First-principles data

| Formula | Space group | Functional | Result |
|---|---|---|---|
| Ag2PbIrCl8 | P2/m | r2SCAN+rVV10 | unscreened plasma frequency 1.17 eV; Fermi-surface rms average of vF 1.57 ×10⁵ m/s; ρ0 × λ 60.4 ×10⁻¹⁶ Ω m²; lowest plasma frequency ωp 0.82 eV; plasma frequency along the direction where it is highest 1.36 eV; ρλ along the most favorable axis 44.6 ×10⁻¹⁶ Ω m² |
| AuSc2Se | R-3m | r2SCAN meta-GGA | unscreened plasma frequency 3.77 eV; Fermi-surface rms average of vF 4.82 ×10⁵ m/s; ρ0 × λ 18.8 ×10⁻¹⁶ Ω m²; lowest plasma frequency ωp 3.57 eV; plasma frequency along the direction where it is highest 4.14 eV; ρλ along the most favorable axis 16.7 ×10⁻¹⁶ Ω m² |
| Y4Ga2O | P21/m | r2SCAN meta-GGA | unscreened plasma frequency 1.93 eV; Fermi-surface rms average of vF 3.26 ×10⁵ m/s; ρ0 × λ 46.1 ×10⁻¹⁶ Ω m²; lowest plasma frequency ωp 1.32 eV; plasma frequency along the direction where it is highest 2.60 eV; ρλ along the most favorable axis 27.7 ×10⁻¹⁶ Ω m² |
| Sc4Co3Pd | P4/mmm | r2SCAN meta-GGA | unscreened plasma frequency 4.50 eV; Fermi-surface rms average of vF 5.97 ×10⁵ m/s; ρ0 × λ 15.3 ×10⁻¹⁶ Ω m²; lowest plasma frequency ωp 4.49 eV; plasma frequency along the direction where it is highest 4.50 eV; ρλ along the most favorable axis 15.3 ×10⁻¹⁶ Ω m² |
| Nb2ZrB4 | Immm | r2SCAN meta-GGA | unscreened plasma frequency 3.89 eV; Fermi-surface rms average of vF 6.66 ×10⁵ m/s; ρ0 × λ 23.2 ×10⁻¹⁶ Ω m²; lowest plasma frequency ωp 3.69 eV; plasma frequency along the direction where it is highest 4.12 eV; ρλ along the most favorable axis 20.2 ×10⁻¹⁶ Ω m² |
| Cu2CoFe3(PO4)6 | P1 | r2SCAN+U | unscreened plasma frequency 0.51 eV; Fermi-surface rms average of vF 0.79 ×10⁵ m/s; ρ0 × λ 163 ×10⁻¹⁶ Ω m²; lowest plasma frequency ωp 0.31 eV; plasma frequency along the direction where it is highest 0.65 eV; ρλ along the most favorable axis 109 ×10⁻¹⁶ Ω m² |
| Al5Y3 | Cmcm | r2SCAN meta-GGA | unscreened plasma frequency 3.29 eV; Fermi-surface rms average of vF 4.26 ×10⁵ m/s; ρ0 × λ 20.2 ×10⁻¹⁶ Ω m²; lowest plasma frequency ωp 2.66 eV; plasma frequency along the direction where it is highest 3.82 eV; ρλ along the most favorable axis 15.7 ×10⁻¹⁶ Ω m² |
| Ni20Sc3B6 | Fm-3m | r2SCAN meta-GGA | unscreened plasma frequency 2.68 eV; Fermi-surface rms average of vF 2.15 ×10⁵ m/s; ρ0 × λ 16.1 ×10⁻¹⁶ Ω m² |
| YPt3B | P21/m | r2SCAN meta-GGA | unscreened plasma frequency 3.32 eV; Fermi-surface rms average of vF 5.28 ×10⁵ m/s; ρ0 × λ 25.6 ×10⁻¹⁶ Ω m²; lowest plasma frequency ωp 2.10 eV; plasma frequency along the direction where it is highest 4.12 eV; ρλ along the most favorable axis 17.8 ×10⁻¹⁶ Ω m² |
| InNbTa2 | P4/mmm | r2SCAN meta-GGA | unscreened plasma frequency 3.67 eV; Fermi-surface rms average of vF 4.64 ×10⁵ m/s; ρ0 × λ 18.7 ×10⁻¹⁶ Ω m²; lowest plasma frequency ωp 3.35 eV; plasma frequency along the direction where it is highest 4.25 eV; ρλ along the most favorable axis 13.9 ×10⁻¹⁶ Ω m² |
| Al4PtCo3 | P4/mmm | r2SCAN meta-GGA | unscreened plasma frequency 4.94 eV; Fermi-surface rms average of vF 7.21 ×10⁵ m/s; ρ0 × λ 15.1 ×10⁻¹⁶ Ω m²; lowest plasma frequency ωp 3.89 eV; plasma frequency along the direction where it is highest 5.39 eV; ρλ along the most favorable axis 12.9 ×10⁻¹⁶ Ω m² |
| AlNi3MnLa | P-6m2 | r2SCAN meta-GGA | unscreened plasma frequency 4.09 eV; Fermi-surface rms average of vF 4.28 ×10⁵ m/s; ρ0 × λ 13.5 ×10⁻¹⁶ Ω m²; lowest plasma frequency ωp 3.17 eV; plasma frequency along the direction where it is highest 5.48 eV; ρλ along the most favorable axis 7.39 ×10⁻¹⁶ Ω m² |
| Sc8Ni2Rh | C2/m | r2SCAN meta-GGA | unscreened plasma frequency 1.80 eV; Fermi-surface rms average of vF 1.72 ×10⁵ m/s; ρ0 × λ 28.3 ×10⁻¹⁶ Ω m²; lowest plasma frequency ωp 1.36 eV; plasma frequency along the direction where it is highest 2.25 eV; ρλ along the most favorable axis 18.5 ×10⁻¹⁶ Ω m² |
| Ru2Sc2Y | P4/mbm | r2SCAN meta-GGA | unscreened plasma frequency 3.42 eV; Fermi-surface rms average of vF 4.48 ×10⁵ m/s; ρ0 × λ 19.5 ×10⁻¹⁶ Ω m²; lowest plasma frequency ωp 3.11 eV; plasma frequency along the direction where it is highest 3.98 eV; ρλ along the most favorable axis 15.0 ×10⁻¹⁶ Ω m² |
| Rb4PaNp3S8 | R-3m | r2SCAN+rVV10 | unscreened plasma frequency 0.83 eV; Fermi-surface rms average of vF 1.68 ×10⁵ m/s; ρ0 × λ 128 ×10⁻¹⁶ Ω m²; lowest plasma frequency ωp 0.81 eV; plasma frequency along the direction where it is highest 0.88 eV; ρλ along the most favorable axis 124 ×10⁻¹⁶ Ω m² |
| Ni3Fe4V | Immm | r2SCAN meta-GGA | unscreened plasma frequency 4.11 eV; Fermi-surface rms average of vF 4.01 ×10⁵ m/s; ρ0 × λ 13.3 ×10⁻¹⁶ Ω m²; lowest plasma frequency ωp 3.00 eV; plasma frequency along the direction where it is highest 4.59 eV; ρλ along the most favorable axis 10.2 ×10⁻¹⁶ Ω m² |